Simulation summary

When CaMgN<sub>3</sub>Ta (P2<sub>1</sub>/m) is calculated with PET-MAD-S 1.6 (machine-learned potential), the average volume per atom is 11.7 Å^3/atom. When AgAl<sub>3</sub>Y<sub>4</sub> (P4/mmm) is calculated with PBEsol (remark: without LO-TO splitting), the maximum zone-center phonon frequency (no LO-TO splitting) is 238 1/cm. We ran r2SCAN on a Li-on-In substitution in chalcopyrite copper indium ditelluride (site fraction 1/8) and found that its unit-cell edge length a is 6.195 angstrom, its unit cell dimension c is 12.47 angstrom, its mean distance between the dopant and its 4 nearest neighbours is 2.726 angstrom and its volumetric strain based on volume per atom is -1.386 %. When a W-on-Mn substitution in L12 MnNi<sub>3</sub> (Pm-3m) (site fraction 1/8) is calculated with r2SCAN, the D(E) averaged from about 0.4 eV below to about 0.4 eV above E<sub>F</sub> is 0.603 states/eV per atom, the spin polarization around the Fermi energy is -21.18 %, the cell spin magnetic moment is 39.2 Bohr magnetons and the maximum site-projected spin moment is 3.689 Bohr magnetons. When Cd<sub>4</sub>La<sub>3</sub>Pt<sub>4</sub> (Immm) is calculated with vdW-DF-cx, the D(E) averaged from about 0.4 eV below to about 0.4 eV above E<sub>F</sub> is 0.549 states/eV per atom. We ran HISS on a two-dimensional structure of S<sub>7</sub>SeTa<sub>2</sub>W<sub>2</sub> (Cm) (1-layer) and found that its calculated smallest direct gap is 0.688 eV. We ran LDA on the (100) surface of SrTeO4 (Pbcn) (8.4 Å film) and found that its ionization potential (IP) is 6.73 eV. We ran r2SCAN on a neutral Se monovacancy (site 3 of 4) in Cd<sub>3</sub>SSe<sub>2</sub> (P3m1) (36 atoms/cell) and found that its average nearest-neighbor outward relaxation at the defect site is -0.480 angstrom and its max. displacement of host atoms is 0.758 angstrom. When a neutral Si-on-Ga antisite (4-fold site) in Ba<sub>5</sub>Ga<sub>5</sub>Si (P-6m2) (33-atom cell, chemical potentials of the pure elements) is calculated with r2SCAN, the defect formation enthalpy ΔH<sub>f</sub> is 0.26 eV. When AgIn<sub>5</sub>La<sub>6</sub> (Cmmm) is calculated with r2SCAN, the formation energy per atom is -0.58 eV/atom. When a neutral F monovacancy (site 2 of 3) in F<sub>5</sub>MnMo (C2/c) (28 atoms/cell) is calculated with PBEsol, the average nearest-neighbor outward relaxation at the defect site is -0.729 angstrom and the max. displacement of host atoms is 1.021 angstrom. When a two-dimensional structure of AlSiTe (R-3m) (2-layer slab) is calculated with LDA, the E<sub>vac</sub> − E<sub>CBM</sub> is 3.57 eV. We ran PET-MAD-S 1.6 (machine-learned potential) on Sc5Ru4Rh (P4/mmm) and found that its formation energy per atom is -0.69 eV/atom. When a neutral Y interstitial in Ga<sub>2</sub>Mg<sub>3</sub>PdY<sub>3</sub> (P31m) (27 atoms/cell) is calculated with OFR2 (remark: doubtful: a label or description may not fit the structure that was computed), the D(E) averaged from about 0.4 eV below to about 0.4 eV above E<sub>F</sub> is 0.550 states/eV per atom. When the (10-10) surface of Nb2Mn3Al (P63/mmc) (4.2 Å film) is calculated with HSE06, the D(E) averaged from about 0.2 eV below to about 0.2 eV above E<sub>F</sub> is 0.522 states/eV per atom, the spin polarization around the Fermi energy is 3.85 % and the maximum site-projected spin moment is 4.095 Bohr magnetons. When ordered Ga<sub>0.2</sub>Al<sub>0.8</sub>N (I4/m) is calculated with HSE06, the unit-cell edge length a is 6.436 angstrom, the unit cell dimension c is 4.067 angstrom, the ρ is 4.883 g cm⁻³, the average distance from each atom to its closest neighbor is 2.008 angstrom and the min. internuclear distance is 2.002 angstrom. We ran PBEsol on the (11-20) facet of PdSbSr (P6<sub>3</sub>/mmc) (slab thickness = 6.7 Å) and found that its E<sub>surf</sub> is 1.01 J m-2. We ran r²SCAN+SOC on a Cd-on-In substitution (site 1 of 3) in In<sub>6</sub>Ir (P4/mmm) (site fraction 1/24) and found that its D(E) averaged from about 0.4 eV below to about 0.4 eV above E<sub>F</sub> is 0.415 states/eV per atom. When CaPb<sub>2</sub>S<sub>3</sub>SnTe (Pm) is calculated with AM05 (remark: doubtful: it includes the strain energy of another functional's geometry), the enthalpy of mixing ΔH<sub>mix</sub> from the P2/m end members CaPb<sub>2</sub>SnTe<sub>4</sub> and CaPb<sub>2</sub>SnS<sub>4</sub> is 23.07 meV atom⁻¹. We ran LDA on a P-on-O substitution (site 1 of 3) in a sheet of AsO<sub>2</sub> (arsenic dioxide) (site fraction 1/16) (remark: doubtful) and found that its E<sub>vac</sub> − E<sub>CBM</sub> is 6.53 eV. We ran PBEsol on the (110) facet of Si<sub>6</sub>VW<sub>2</sub> (I4/mmm) (slab thickness = 6.7 Å) and found that its E<sub>vac</sub> − E<sub>F</sub> is 4.34 eV. When F substituting for O (6-fold site) in Li3BiO4 (P2/c) (12.5% F) is calculated with r²SCAN+D3(BJ), the cell spin magnetic moment is 0.985 Bohr magnetons and the maximum site-projected spin moment is 0.235 Bohr magnetons. We ran r2SCAN on the (010) surface of ScZr5N6 (C2/m) (9.6 Å film) and found that its E<sub>vac</sub> − E<sub>F</sub> is 2.51 eV. When CsLaSTe (R3m) is calculated with PET-OMAD-S (machine-learned potential), the average volume per atom is 36.0 Å^3/atom. When Ga<sub>2</sub>Mg<sub>5</sub>Rh<sub>4</sub> (P-1) is calculated with PET-OMat-S (machine-learned potential) (remark: without LO-TO splitting), the maximum zone-center phonon frequency (no LO-TO splitting) is 314 1/cm. We ran HSE06 on AsGaIn<sub>4</sub>P<sub>4</sub> (Imm2) and found that its calculated smallest direct gap is 1.322 eV. When a sheet of UO2Cl is calculated with TASK, the net magnetization is 0.25 Bohr magnetons per atom. We ran r2SCAN on a Ta-on-Pu substitution in O<sub>4</sub>PuSr (R-3m) (Ta doping level: 25%) (remark: doubtful) and found that its D(E) averaged from about 0.4 eV below to about 0.4 eV above E<sub>F</sub> is 0.139 states/eV per atom and its spin polarization around the Fermi energy is 87.22 %. When a neutral vanadium monovacancy in N<sub>5</sub>Ta<sub>4</sub>V (P-6m2) (40-atom cell, chemical potentials of the pure elements) is calculated with SevenNet-0 (machine-learned potential), the defect formation enthalpy ΔH<sub>f</sub> is 1.99 eV. We ran HSE06 on GaGeMn<sub>2</sub> (I4mm) and found that its calculated band gap E<sub>g</sub> is 0.00 eV. We ran r²SCAN+rVV10 on a neutral Ag-on-Cl antisite (site 2 of 2) in Ag<sub>2</sub>Cl<sub>6</sub>PbSn (R3) (30-atom cell, chemical potentials of the pure elements) and found that its defect formation enthalpy ΔH<sub>f</sub> is 3.34 eV. We ran HSE06 on a Cl-on-N substitution in AuMg<sub>3</sub>N (Pm-3m) (site fraction 1/8) (remark: doubtful) and found that its D(E) averaged from about 0.4 eV below to about 0.4 eV above E<sub>F</sub> is 0.275 states/eV per atom.